atomic Cl adsorbed on Si-terminated tetragonal MoSi2(112) precovered with 4.0 PF3 per nm², 1.24 nm² cell | r²SCAN+rVV10//rev-vdW-DF2 (remark: the same calculation in rev-vdW-DF2 missed its lab check on clean surfaces; the surface itself rearranges; the layer rearranges into a lower form than its reference; an adsorbed state may be short-lived; the layer has a lower arrangement that the search missed; the search may have missed a lower arrangement of the layer) | adsorption energy E_ads (negative = bound) -4.13 eV
the aqueous cleavage of the Ga-O bond of GaCl2(H2O)-OGa(OH)2(H2O) (a cluster model of Ga2O3) by H3PO4, 3 further explicit waters, etchant at 1 mol/L, a path on which the metal first binds the new group | r²SCAN-D4/SMD//B3LYP-D4 (remark: this method missed its lab check; the change with temperature is unreliable; a structure keeps a stray imaginary mode; the metal has fewer neighbors than in many solids, so may react far more easily than its film; the metal may hold too few waters; ωB97M-V's barriers on metals are below measured ones; forms with a further bridge, which can be much lower, were left out) | common logarithm of the transition-state theory (TST) rate per bond per second in 1 molar etchant at 80 °C 7.7 | common logarithm of the transition-state theory (TST) rate per bond per second in 1 molar etchant at 160 °C 8.6
bare RuAl(110) surface, ordered monolayer of the alkyne C12H5F17 (R-C≡CH → RCC* + ½ H2, R = 1H,1H,2H,2H-perfluorodecyl), 3.19 molecules per nm², 2 per cell | rev-vdW-DF2 (remark: this kind of calculation missed its lab check; r2SCAN+rVV10's magnetism here may be an artefact; such changes were mostly too negative) | ΔΦ 0.97 eV
amorphous In-Ga-Zn-O (In:Ga:Zn = 2:1:2), O atom (neighbours Ga at 1.89 Å (which has 4 O), Zn at 1.97 Å (4 O), Zn at 2.01 Å (4 O), In at 2.25 Å (6 O); 3.89 Å from the defect) at an O vacancy (charge +2; the missing O was bonded to 1 In, 1 Ga and 1 Zn; nearest metals Zn at 2.7 Å, Zn at 2.7 Å, Ga at 2.8 Å, In at 3.1 Å and Ga at 3.6 Å) | LAK on r²SCAN geometries (remark: such values missed their lab check; a learned potential made the glass; includes a lasting rearrangement of the glass; the sign means little, as η is near 1) | ¹⁷O quadrupole coupling C_Q (eQV_zz/h) 1.71 MHz | EFG asymmetry parameter η 0.97
a-InGaO (In:Ga = 2:1), O atom (neighbours Ga at 1.90 Å (which has 4 O), In at 2.13 Å (5 O), In at 2.29 Å (6 O); 2.23 Å from the defect) at an O vacancy (charge +1; the missing O was bonded to 2 In and 1 Ga; nearest metals In at 2.0 Å, Ga at 2.0 Å, In at 2.0 Å, In at 3.5 Å and In at 3.9 Å) | LAK on r²SCAN geometries (remark: not checked against measurements; a learned potential made the glass; the structure isn't a minimum in HSE06; it may ionize in a larger cell; this form is never the stable one in HSE06) | ¹⁷O isotropic hyperfine coupling constant -48.5 MHz | ¹⁷O hyperfine coupling Axx (smallest-magnitude principal value) -39.7 MHz | ¹⁷O hyperfine coupling Ayy (intermediate-magnitude principal value) -39.9 MHz | ¹⁷O hyperfine principal value (largest in magnitude) -66.0 MHz
amorphous In-Ga-Zn-O (In:Ga:Zn = 1:3:2), O atom (bonded to 1 In and 2 Ga; 3.89 Å from the defect) at an O vacancy holding one H (charge -1; as H on metal; the missing O was bonded to 2 Ga and 1 Zn; nearest metals Ga at 1.6 Å, Zn at 1.7 Å, Ga at 1.9 Å, Ga at 2.9 Å and Zn at 3.4 Å) | HSE06 on r²SCAN geometries (remark: such values missed their lab check; a learned potential made the glass; it may ionize in a larger cell; metals trap two of the electrons, and in HSE06 such forms are almost never as stable as charge +1) | ¹⁷O quadrupole coupling C_Q (eQV_zz/h) -3.73 MHz
wurtzite CdS [P63mc], Pt on Cd's site | DD-RSH-CAM | dNN(Pt–S) at q = +1 2.37 Å | displacement of Pt from the lattice site in charge state +1 0.01 Å | dNN(Pt–S) at q = 0 2.39 Å | displacement of Pt from the lattice site in charge state 0 0.30 Å | dNN(Pt–S) at q = -1 2.30 Å | displacement of Pt from the lattice site in charge state -1 0.84 Å
amorphous SiBCN with 8% H (modelled as Si28B24N54C8H10), reaction Si-N + HBr → Si-Br + H-N of one molecule with one Si-N bond, at one 1.66 Å bond picked as typical, with the attacked Si bonded to 3 N and 1 C, and the leaving N to 1 B and 1 Si at an angle of 144° to the bond | PBE0-D3(BJ) on r²SCAN+rVV10 geometries (remark: the glass is a bond-switching model; this glass's gap and easiest reactions may be those of defects) | theoretical electronic gap of the cell at k = 0 before the gas molecule enters 4.30 eV
single Ir atom adsorbed on monolayer MoTe2 | transition-state theory on r²SCAN+rVV10 (remark: this method missed its lab check on barriers; the prefactor is assumed, and may be tenfold off) | hopping rate per path in the easiest direction at 25 °C 1.5e-07 s⁻¹ | hopping rate per path in the easiest direction at 100 °C 0.0017 s⁻¹ | hopping rate per path in the easiest direction at 250 °C 73 s⁻¹ | hopping rate per path in the easiest direction at 400 °C 29000 s⁻¹
hydroxylated α-cristobalite SiO2(101) (single silanols, 4.9 OH/nm²), band of the bend of OH bonded to Ir and Si (one mode per cell) at the reacting site after the step O-H* + Ir(EtCp)(cod) → O-Ir(cod)* + EtCpH (cod = 1,5-cyclooctadiene), 1.6 nm² cell | r²SCAN+rVV10 (remark: the product may have lower forms) | portion of the band attributable to the stated motion 58 %
loss of one Br atom from adsorbed CH3Br to the W(110) surface, leaving CH3* and Br* | harmonic transition-state theory on r²SCAN+rVV10//rev-vdW-DF2 (remark: the same calculation in rev-vdW-DF2 missed its lab check on barriers) | log10 of the forward rate constant in s⁻¹ at 200 °C 10.6 | log10 of the forward rate constant in s⁻¹ at 300 °C 11.1 | log10 of the forward rate constant in s⁻¹ at 400 °C 11.5 | 300 °C reverse rate constant per site at unit coverages, log10(k/s⁻¹) -11.8 | log10 of the reaction probability per gas-surface collision at 300 °C 0.0
extra Cl atom at an interstitial site in an Ru(0001)/a-HfO2/Ru(0001) sandwich, 1.8 Å from the electrode's outer plane at interface 1, 10.5×10¹³ per cm² | r2SCAN (remark: one site in one model; not checked against measurements) | defect formation energy for electrons exchanged with the electrode Fermi level, with respect to Cl2 molecules -1.66 eV